First-principles data

| Crystal | Space group | System | Method | Remark | Result |
|---|---|---|---|---|---|
| orthorhombic VCuSSe | Pmm2 | cadmium incorporated on the vanadium sublattice, 25% Cd | DFT (PBEsol) | - | lattice constant a 3.881 Å; b lattice parameter 3.860 Å; cell length c 5.368 Å; mean dopant–neighbour distance over the 4 closest atoms 2.524 Å; atomic volume change ΔΩ/Ω$_{0}$ 2.877 % |
| Ga2NAs | R3m | - | PET-MAD-S 1.6 (machine-learned potential) | - | E$_{f}$ -0.2 eV per atom |
| hexagonal NbWO$_{4}$ | P$\bar{6}$m2 | - | r2SCAN+rVV10 | doubtful | density of states N(E) averaged over approximately E$_{F}$ ± 0.4 eV 0.323 states/eV per atom |
| alpha-trisilicon tetranitride | P31c | carbon incorporated on the nitrogen sublattice (site 2 of 4), 1 in 16 | revPBE | doubtful | net spin magnetisation per cell 0.500 μB; largest atomic spin magnetic moment 0.274 μB |
| tetragonal AlGa$_{3}$As$_{4}$ | P$\bar{4}$m2 | silicon incorporated on the gallium sublattice (site 1 of 2), under +1% of biaxial strain in the (001) plane, 1 in 12 | DFT (PBE) | doubtful: it includes the strain energy of another functional's geometry | substitutional energy 1.3 eV |
| orthorhombic cadmium metastannate | - | (001) facet, 5.6 Å film | LAK | - | ionisation energy 6.6 eV |
| triclinic Al$_{5}$PSbAs$_{3}$ | P1 | neutral aluminum monovacancy (next to 2 As and 2 P), 30-atom cell | DFT (PBEsol) | - | mean outward relaxation of the nearest neighbours around the defect -0.182 Å; greatest distance moved by any host atom 0.368 Å |
| monoclinic Ga$_{2}$GeSiO$_{7}$ | Cm | - | SevenNet-l3i5 (machine-learned potential) | - | E$_{f}$ -2.0 eV per atom |